Simulation summary

Calculations on half-Heusler PdTmSb with PBEsol+SOC yield a density of states within about 0.4 eV of the Fermi level of 2.401 states/eV per atom, a largest spin moment on one atom of 1.317 μB and a largest orbital moment on one atom, in size of 2.549 μB.
Calculations on Pd2AgSn [Fm-3m] with SCAN yield a density of states within about 0.4 eV of the Fermi level of 0.366 states/eV per atom.